First-principles data

tetragonal FeGeOTe (space group P4/nmm); r2SCAN meta-GGA; unsigned on-site spin magnetic moment (Fe, w/ SOC) 3.43 Bohr magnetons
Ni5PdPt6 (space group Immm); r2SCAN meta-GGA; unsigned on-site spin magnetic moment (Ni, w/ SOC) 0.94 Bohr magnetons; unsigned on-site spin magnetic moment (Pd, w/ SOC) 0.21 Bohr magnetons; unsigned on-site spin magnetic moment (Pt, w/ SOC) 0.36 Bohr magnetons; total spin magnetic moment with spin-orbit coupling 6.62 μB per formula unit